Calculated properties

hybrid DFT (HSE06) predicts that CaMgSn₂O₆ [C2/m] (superlattice period 2 + 2) has a calculated energy gap of 3.96 eV.

SCAN gives Hf4C [Pm-3m] a calculated energy gap of 0.00 eV.

rev-vdW-DF2 gives HfInN₂ [P4/mmm] (superlattice period 1 + 1) a calculated energy gap of 0.00 eV.

DFT-PBEsol predicts that SmMnGa [P4/nmm] has a calculated energy gap of 0.00 eV.

hybrid DFT (HSE06) gives Zr4C [Pm-3m] a calculated energy gap of 0.00 eV.

hybrid DFT (HSE06) predicts that Ca₂Co₂SnSi [P4mm] (superlattice period 1 + 1) has a calculated energy gap of 0.00 eV.

DFT (r2SCAN) predicts that Zr2Mn2GaGeC2 [P-6m2] (1 + 1 superlattice) has a calculated energy gap of 0.00 eV.

mBEEF gives SrMgPF [P4/nmm] a calculated energy gap of 2.44 eV.